[B2GP-PLYP-D3(BJ)//ωB97X-D3(BJ)] the gas-phase dissociative electron attachment e⁻ + BMe(AsH3) → B(AsH3)⁻ (as loosely held pieces) + CH3 (remark: not checked against measurements; a ground state's spin is unsure): thermochemical threshold energy at 0 K = 2.85 eV
[LAK on r2SCAN geometries] a-In-Ga-O (cation ratio In:Ga = 3:1), O atom (bonded to 2 In and 1 Ga at 1.86 to 2.15 Å), defect-free, melt-quenched sample 4 (remark: such values missed their lab check; a learned potential made the glass): quadrupole coupling C_Q of ¹⁷O = 4.76 MHz